{"compound": "Cu2Zn3Ga", "space_group": "C2/m, no. 12", "method": "DFT (r2SCAN)", "CIE L*": 84, "color coordinate a*": -1, "CIELAB b*": -1, "CIELAB chroma": 1}
{"compound": "Y4BCl5", "space_group": "C2/m, no. 12", "method": "r²SCAN+rVV10", "CIE L*": 58, "color coordinate a*": -4, "CIELAB b*": 9, "CIELAB chroma": 10}